Calculated properties

Calculations on AuIr on amorphous SiO2 with DFT (r2SCAN) (remark: a learned potential made the glass) yield a WF_eff of 4.69 eV, a separated-electrode WF of 5.02 eV and an unrelaxed work of adhesion of 0.094 J m⁻².
With HSE06 + spin-orbit coupling, we obtain for the GaAs<sub>0.3125</sub>Sb<sub>0.6875</sub>/AlAs<sub>0.4375</sub>Sb<sub>0.5625</sub> heterojunction, coherently strained to (001)-oriented GaSb an E<sub>c</sub>(AlAs<sub>0.4375</sub>Sb<sub>0.5625</sub>) - E<sub>c</sub>(GaAs<sub>0.3125</sub>Sb<sub>0.6875</sub>) of 0.472 eV, an E<sub>v</sub>(GaAs<sub>0.3125</sub>Sb<sub>0.6875</sub>) - E<sub>v</sub>(AlAs<sub>0.4375</sub>Sb<sub>0.5625</sub>) of 0.530 eV, a calculated energy gap of GaAs<sub>0.3125</sub>Sb<sub>0.6875</sub> of 0.300 eV and a calculated energy gap of AlAs<sub>0.4375</sub>Sb<sub>0.5625</sub> of 1.30 eV.
With r2SCAN+rVV10 with HSE06 band edges, we obtain for cubic ThO<sub>2</sub>(110) deposited on tetragonal CuGaS<sub>2</sub>(101) an E<sub>v</sub>(ThO<sub>2</sub>) - E<sub>v</sub>(CuGaS<sub>2</sub>) of -2.06 eV and an E<sub>c</sub>(ThO<sub>2</sub>) - E<sub>c</sub>(CuGaS<sub>2</sub>) of 1.79 eV.
Calculations on an orthorhombic Sb<sub>2</sub>Se<sub>3</sub>(100)/tetragonal Hg<sub>2</sub>GeSe<sub>4</sub>(001) stack with r2SCAN+rVV10 yield a W<sub>sep</sub> of 0.274 J m⁻², a shortest nearest-neighbour distance across the interface of 2.94 Å and a dipole potential step across the interface of -0.361 eV.